Simulation summary

Crystal & Symmetry & System & Functional & Magnetization M [Bohr magnetons per atom] \\
\hline
tetragonal NdCuGa₃ & I4mm, no. 107 & (100) face, 4.2 Å thick & SOGGA & 0.67 \\
monoclinic HfVO₄ & P2/c, no. 13 & - & r²SCAN & 0.17 \\
KCoCl3 & P63/mmc & (10-10) surface, 11.8 Å film & GGA-PBEsol & 0.60 \\
trigonal CoAl₅ & P3̄m1, no. 164 & (101̄0) face, 9.7 Å thick & v2-sregTM & 0.15 \\